Computed values

formula; system; method; remark; result
Cu(111) with 4.6 Br per nm² on its terrace; etch step *CuBr + *Br → CuBr2(g) (the Cu is an adatom, and takes Br from the terrace), 0.88 nm² cell; transition-state theory on r2SCAN+rVV10; "not checked against measurements; the products lie above the transition state; the saddle may be that of another motion"; "log10 of the rate constant of crossing the barrier in s⁻¹ (25 °C) 11.0; log10 of the rate constant of crossing the barrier in s⁻¹ (250 °C) 11.7; log10 of the rate constant of crossing the barrier in s⁻¹ (600 °C) 12.0"
otherwise H-covered Si(001)-2×1 under +1.5% in-plane strain; reaction Cl* + H* → HCl(g) (recombinative desorption) with one atom from each of two neighbouring top atoms that aren't dimerised (SiH-Cl and SiH-H), 2.44 nm² cell; transition-state theory on RPBE//r2SCAN+rVV10; "r2SCAN+rVV10 missed its lab check on barriers; a lower path may exist"; "log10 of the rate constant of crossing the barrier in s⁻¹ (400 °C) -1.9; log10 of the rate constant of crossing the barrier in s⁻¹ (600 °C) 1.5; log10 of the rate constant of crossing the barrier in s⁻¹ (800 °C) 3.7; log10 of the rate constant of crossing the barrier in s⁻¹ (1000 °C) 5.2"
hydrogen-terminated Si(001)-2×1 surface with one phosphorus atom just beneath the reaction site; "reaction Ge2H6(g) + H* → GeH3* + GeH4(g) (exchange with a surface group; the two bonds swap partners) at a surface Si atom, 2.36 nm² cell"; transition-state theory on rev-vdW-DF2//r2SCAN+rVV10; "not checked against measurements; a lower path may exist; its electronic state is in doubt"; log10 of the rate constant of crossing the barrier in s⁻¹ (from the adsorbed state, 800 °C) 5.7
OH-terminated SiO2(101) (α-cristobalite, single silanols, 4.9 OH nm⁻²); "etch step (*O)3Hf(OH) + HF(g) + H2O(g) → (*O)3HfF + H2O(g) + H2O(g) (HF replacing OH, with H2O as the proton's relay; Hf in place of the reacting Si atom), 1.63 nm² cell"; transition-state theory on r2SCAN+rVV10; "this method missed its lab check on barriers; a barrierless path may exist; the products lie above the transition state; the saddle may be that of another motion"; "log10 of the rate constant of crossing the barrier in s⁻¹ (from an intermediate, 25 °C) 1.5; log10 of the rate constant of crossing the barrier in s⁻¹ (from an intermediate, 250 °C) 6.8; log10 of the rate constant of crossing the barrier in s⁻¹ (from an intermediate, 600 °C) 9.6"
clean InAs(110) surface; reaction Al (adatom) + In (top layer) → Al (top layer) + In (adatom) (an adatom's exchange into the top layer), 1.57 nm² cell; transition-state theory on RPBE//r2SCAN+rVV10; "not checked against measurements; its electronic state is in doubt"; "log10 of the rate constant of crossing the barrier in s⁻¹ (400 °C) 8.3; log10 of the rate constant of crossing the barrier in s⁻¹ (550 °C) 9.1; log10 of the rate constant of crossing the barrier in s⁻¹ (700 °C) 9.6"
β-Si3N4 (10-10) surface with NH2 and NH densities of 4.5 and 4.5 nm⁻², respectively; reaction NH2* + H2S → SH* + NH3 (surface group's replacement), 1.32 nm² cell; transition-state theory on ωB97M-V//r2SCAN+rVV10; not checked against measurements; "log10 of the rate constant of crossing the barrier in s⁻¹ (from an intermediate, 300 °C) 3.7; log10 of the rate constant of crossing the barrier in s⁻¹ (from an intermediate, 400 °C) 4.9"
clean Si0.5Ge0.5(001) surface with (2×1) periodicity; reaction SiH2Cl2(g) → SiHCl2* + H* (dissociative adsorption) at the two atoms of one dimer (bare Si and bare Si), 2.46 nm² cell; transition-state theory on r2SCAN+rVV10; "this method missed its lab check on barriers; one random arrangement of the alloy"; "log10 of the rate constant of crossing the barrier in s⁻¹ (from the adsorbed state, 800 °C) 11.0; log10 of the rate constant of crossing the barrier in s⁻¹ (from the adsorbed state, 1000 °C) 11.2"
hydroxylated m-HfO2(001) with 7.6 bridging OH groups per nm²; "reaction O-H* + (O)2Hf(NMe2)2* → (O)3Hf(NMe2)* + HNMe2 (later ligand exchange; following O-H* + Hf(NMe2)4 → O-Hf(NMe2)3* + HNMe2 and then O-H* + O-Hf(NMe2)3* → (O)2Hf(NMe2)2* + HNMe2; the grafted Hf is bonded to three O of the surface), 1.06 nm² cell"; transition-state theory on ωB97M-V//r2SCAN+rVV10; "r2SCAN+rVV10 missed its lab check on barriers; may be largely strain"; "log10 of the rate constant of crossing the barrier in s⁻¹ (100 °C) 2.7; log10 of the rate constant of crossing the barrier in s⁻¹ (200 °C) 5.1; log10 of the rate constant of crossing the barrier in s⁻¹ (300 °C) 6.6; log10 of the rate constant of crossing the barrier in s⁻¹ (400 °C) 7.7"